Computed values

PtTiCuAl [P42/mmc, no. 131]
functional: optB88-vdW
magnetic moment: 0.17 μB per atom

ZrIrCoAl [F-43m, no. 216]
functional: rev-vdW-DF2
magnetic moment: 0.25 μB per atom

Dy2AsO2 [I4/mmm]
functional: mBEEF
magnetic moment: 1.99 μB per atom

Ta5Fe [P4/mmm, no. 123], +2.4% (100) biaxial strain
functional: r2SCAN+rVV10
magnetic moment: 0.10 μB per atom

nickel phosphorus triselenide [C2/m, no. 12], +3.6% biaxial strain in (001), no Poisson relaxation
functional: r2SCAN+rVV10
remark: not the ground state
magnetic moment: 0.40 μB per atom

SrEuAu2P2 [Imm2, no. 44]
functional: PBEsol+U+SOC
magnetic moment: 1.17 μB per atom

Ni3Co2Cu [P-3m1], on the lattice of Ti3Co2Cu
functional: DFT-LDA
magnetic moment: 0.91 μB per atom

FeNi4 [Immm], +3% biaxial strain in the (100) plane
functional: GGA-PBEsol
magnetic moment: 1.05 μB per atom
measured: unstrained Ni0.8Fe0.2 (alloy, Fm-3m): saturation moment per atom 1 μB